First-principles data

At the r2SCAN level, Cs2HgF6 in Fm-3m, cubic shows an average DOS within approximately ±0.4 eV of the Fermi level of 0.609 states/eV per atom.

According to r2SCAN, the point defect Si_C (site 3 of 3) in Cu2C3S3 in P-1, triclinic (8.33% Si-doped) has an average DOS within approximately ±0.4 eV of the Fermi level of 0.218 states/eV per atom.

At the vdW-DF-cx level, Mn6FeCo in P4/mmm, tetragonal shows an average DOS within approximately ±0.4 eV of the Fermi level of 1.510 states/eV per atom and a largest local spin magnetic moment μ_spin of 0.086 μ_B.

At the r2SCAN level, a neutral Ba vacancy (5-fold site) in Ba5InAl5 in P-6m2 (33-atom cell) shows an average DOS within approximately ±0.4 eV of the Fermi level of 0.657 states/eV per atom.

According to mBEEF, the point defect Zn_Mg (site 3 of 3) in Mg5In in C2/m, monoclinic (substituted fraction x = 1/45) (remark: doubtful) has an average DOS within approximately ±0.4 eV of the Fermi level of 0.381 states/eV per atom.

According to HSE06, TaRh2 in Pnma, orthorhombic has an average DOS within approximately ±0.4 eV of the Fermi level of 0.409 states/eV per atom.

According to r2SCAN, Sr2Ir3AuGa4 in C222 has an average DOS within approximately ±0.4 eV of the Fermi level of 0.453 states/eV per atom.

According to r2SCAN+rVV10, the point defect Al_In (12-fold site) in YAgIn5 in P4/mmm, tetragonal (10% Al-doped) has an average DOS within approximately ±0.4 eV of the Fermi level of 0.370 states/eV per atom.

At the r2SCAN level, Mg5ZrTa3 in Imm2 shows an average DOS within approximately ±0.4 eV of the Fermi level of 0.539 states/eV per atom, a G_VRH of 50.80 GPa, an aggregate Young's modulus Y (VRH) of 124.3 GPa, an alloy formation enthalpy from the I4/mmm parent compounds Mg5Zr4 and Mg5Ta4 of 6.058 meV per atom, a polycrystalline Poisson's ratio ν (Hill average) of 0.224 and a longitudinal acoustic velocity (polycrystalline average) of 4.585 km/s.

According to r2SCAN+rVV10, the point defect Ir_Ru in MoRu4Al3 in I4/mmm, tetragonal (substituted fraction x = 1/16) (remark: doubtful) has an average DOS within approximately ±0.4 eV of the Fermi level of 0.351 states/eV per atom.

According to HSE03, the point defect V_Ta (q = 0) (next to 3 Al, 12 Cr and 1 Ta) in HfTa2Cr8Al in P3m1, trigonal (36-atom supercell) has an average DOS within approximately ±0.4 eV of the Fermi level of 0.681 states/eV per atom.

At the HSE06 level, vanadium replacing Nb (site 1 of 2) in monoclinic Nb6C5 in C2/m, monoclinic (substituted fraction x = 1/18) shows an average DOS within approximately ±0.4 eV of the Fermi level of 0.292 states/eV per atom.

According to HSE06, the point defect V_Hf (q = 0) in HfPt6Cu in P4/mmm, tetragonal (32-atom supercell) has an average DOS within approximately ±0.4 eV of the Fermi level of 0.679 states/eV per atom.

At the HSE06 level, Ge substituting for C in TaMoC2 in P-3m1 (1 in 18) shows an average DOS within approximately ±0.4 eV of the Fermi level of 0.384 states/eV per atom.

At the optPBE-vdW level, NbCuSn in Pnma, orthorhombic shows an average DOS within approximately ±0.4 eV of the Fermi level of 0.339 states/eV per atom.

According to r2SCAN+SOC, Ti3Al in I4/mmm, tetragonal has an average DOS within approximately ±0.4 eV of the Fermi level of 1.000 states/eV per atom.